First-principles data

According to rev-vdW-DF2//r2SCAN+rVV10, the reaction Mn* + 2 Cl* + CH3CN(g) → Mn vacancy + MnCl2(CH3CN)(g) at a top Mn atom (originally bonded to 5 Cl) on (101̄4) MnCl₂ (in-plane supercell area: 1.58 nm2) (remark: not checked against measurements) has an overall reaction energy per atom removed of 1.51 eV.
According to ωB97M-V//r2SCAN+rVV10, the etch reaction InF3(s) + iPrOH(g) → InF2(OiPr)(g) + HF(g) of bulk InF3 in R-3c (remark: only r2SCAN+rVV10 has a lab check's verdict) has an overall reaction energy per atom removed of 3.68 eV.
At the ωB97M-V//r2SCAN+rVV10 level, the reaction Sc* + 3 F* + 2 SiI4(g) → Sc vacancy + ScFI2(g) + 2 SiFI3(g) at a top Sc atom (originally bonded to 5 F) on ScF₃(100) surface at its five-coordinated site (in-plane supercell area: 1.62 nm2) (remark: r2SCAN+rVV10 missed its lab check on which materials etch; includes a rearrangement of the surface; the vacancy's form may be peculiar to r2SCAN+rVV10) shows an overall reaction energy per atom removed of 4.74 eV.
At the RPBE//r2SCAN+rVV10 level, the etch reaction MgF2(s) + CH3CN(g) → MgF2(CH3CN)(g) of bulk MgF2 in P42/mnm (remark: only r2SCAN+rVV10 has a lab check's verdict) shows an overall reaction energy per atom removed of 2.17 eV.
According to r2SCAN+rVV10, the reaction Cu* + Br* + Hhfac(g) → Cu vacancy + Cu(hfac)(g) + HBr(g) at a top Cu atom (originally bonded to 3 Br) on (110) CuBr (in-plane supercell area: 1.78 nm2) (remark: this method missed its lab check on which materials etch; the whole slab distorted, so it may not be the real surface) has an overall reaction energy per atom removed of 3.00 eV.
According to HSE06-D3(BJ)//r2SCAN+rVV10, the reaction Hf* + 4 F* + 3 Hacnac(g) → Hf vacancy + HfF(acnac)3(g) + 3 HF(g) (acnac = 4-iminopent-2-en-2-olate) at a top Hf atom (originally bonded to 6 F) on HfF4(100) (1.52 nm² cell) (remark: r2SCAN+rVV10 missed its lab check on which materials etch) has an overall reaction energy per atom removed of 3.48 eV.
According to r2SCAN+rVV10, the reaction Al* + 3 F* + 3 Hdmae(g) → Al vacancy + Al(dmae)3(g) + 3 HF(g) (dmae = 2-dimethylaminoethoxide) at a top Al atom (originally bonded to 6 F) on α-AlF3(01-12) at its sixfold site (1.92 nm² cell) (remark: this method missed its lab check on which materials etch) has an overall reaction energy per atom removed of 5.53 eV.
According to rev-vdW-DF2//r2SCAN+rVV10, the reaction La* + 3 F* + 2 Hacnac(g) → La vacancy + LaF(acnac)2(g) + 2 HF(g) (acnac = 4-iminopent-2-en-2-olate) at a top La atom (originally bonded to 9 F) on (0001) LaF₃ (in-plane supercell area: 1.33 nm2) (remark: r2SCAN+rVV10 missed its lab check on which materials etch) has an overall reaction energy per atom removed of 5.61 eV.